compound & space group & functional & remark & ΔE$_f$ [eV atom⁻¹] & measured \\
\hline
Zr2Nb2C3 & R-3m & OFR2 & doubtful: it includes the strain energy of another functional's geometry & -0.74 & - \\
ZnPdNa$_2$O$_4$ & P2/m & vdW-DF & - & -1.38 & - \\
Pd$_7$MgSb$_2$As$_2$ & C2/m & PBEsol & doubtful: it relaxed to a cell whose proportions differ from the given one's by over 8% & -0.39 & - \\
Sn$_2$CuPd & P-3m1 & r2SCAN+SOC & doubtful: it includes the strain energy of another functional's geometry & -0.24 & - \\
Al$_2$CuNi$_2$Ti & Amm2 & LDA & doubtful: it includes the strain energy of another functional's geometry & -0.44 & - \\
Bi$_2$Ti & Fddd & r2SCAN+SOC & doubtful: it includes the strain energy of another functional's geometry & -0.12 & - \\
In$_2$Hf$_6$N & P-3m1 & HSE06 & doubtful: it includes the strain energy of another functional's geometry & -0.53 & - \\
Ni$_2$Co$_4$Ir & R3m & PBEsol & - & 0.07 & - \\
Ru3Ga & P63/mmc & PET-OMAD-S (machine-learned potential) & - & 0.05 & - \\
Al$_6$RhIrNb$_4$ & P-3m1 & LDA & doubtful: it includes the strain energy of another functional's geometry & -0.60 & - \\
Al$_2$GaAsSb$_2$ & I-4m2 & r2SCAN & - & -0.34 & - \\
Cu$_3$Ca$_2$ & P-3m1 & PET-MAD-S 1.6 (machine-learned potential) & - & -0.07 & - \\
TiHfSe$_2$Te$_2$ & Cm & PET-OMat-S (machine-learned potential) & doubtful: it includes the strain energy of another functional's geometry & -0.98 & - \\
V3Ru2 & P4/mmm & HSE06 & doubtful: it includes the strain energy of another functional's geometry & -0.39 & - \\
Al$_8$Cu$_2$Ni$_2$W$_3$Ru & Fmmm & HSE06 & doubtful: it includes the strain energy of another functional's geometry & -0.24 & - \\
Ti3W4 & R-3m & LDA & doubtful: it includes the strain energy of another functional's geometry & -0.02 & - \\
Ca3FeO4 & Pm-3m & rSCAN & doubtful: it includes the strain energy of another functional's geometry & -2.66 & - \\
Sc$_2$MgSe & R-3m & r2SCAN & - & -0.86 & - \\
Al$_2$Y$_4$La & R-3m & TM & doubtful: it includes the strain energy of another functional's geometry & -0.21 & - \\
SnAuYCa & F-43m & r2SCAN+SOC & - & -0.83 & - \\
Zn$_4$PdHf & P4/mmm & PET-OMAD-S (machine-learned potential) & - & -0.29 & - \\
V$_3$ZrN$_4$ & Pm-3m & PBEsol & - & -1.25 & - \\
RhLaSb$_2$ & P4/nmm & LDA & doubtful: it includes the strain energy of another functional's geometry & -0.84 & - \\
Ga2SiSe & I-42d & LDA & doubtful: it includes the strain energy of another functional's geometry & -0.21 & - \\
MoWSiGe$_3$ & Cm & WC & doubtful: it includes the strain energy of another functional's geometry & -0.16 & - \\
ZnSiO$_3$ & Pnma & HSE06 & - & -2.14 & ZnSiO3 (phase not stated): formation enthalpy -1263 kJ/mol (298 K) \\
Al$_8$In$_2$N$_8$SbAs & P-4 & PET-MAD-S 1.6 (machine-learned potential) & - & -0.81 & - \\
Al$_6$Cu$_3$Ni$_2$Co & Cmmm & AM05 & doubtful: it includes the strain energy of another functional's geometry & -0.46 & - \\
SnMg$_7$ & I4/mmm & MACE-MPA-0 (machine-learned potential) & - & -0.05 & - \\
Y3NpSb4 & Pm-3m & PBEsol & - & -0.88 & - \\
Sn$_6$Se$_2$S$_3$ & C2 & PBEsol & - & -0.34 & - \\
Ni$_2$Pd$_2$CaSr$_3$As$_8$ & Cm & MACE-MPA-0 (machine-learned potential) & - & -0.75 & - \\